Calculated properties

CoPd3Ni8 (space group C2/m)
functional: DFT-PBEsol
energy relative to the composition-weighted average of CoNi2 and PdNi2 in their I4/mmm forms: 21.87 meV per atom
Poisson's ratio (Hill): 0.312
longitudinal wave speed cL in a polycrystal: 5.836 km/s
isotropic aggregate VS: 3.051 km/s
elastic Debye temperature θD: 449.5 K